Crystal & Symmetry & Theory & Mean distance from the Sc site to its 3 nearest neighbours [Å] \\
\hline
LiScAlNbO6 & No. 6 & DFT (PBEsol) & 2.065 \\
ScB5N6 & No. 8 & rev-vdW-DF2 & 2.116 \\